Compound, Space group, Theory, Calculated minimum direct energy gap [eV]
Ge3Si5, R3m, HSE12s, 1.528
Al6N5P, "P31m, No. 157", HSE, 4.434